Compound  Symmetry  Theory  Conduction-band density-of-states effective mass [m_0]  Conduction-band effective DOS at 300 K [cm⁻³]  Splitting between the lowest and second-lowest conduction bands [eV]  Hole mass [m_0]  Valence-band density-of-states effective mass [m_0]  VB effective density of states at 300 K [cm⁻³]
Tl2HgThBr6  R3  r²SCAN+rVV10  11  9.2e+20  0.06  2.9  3.8  1.8e+20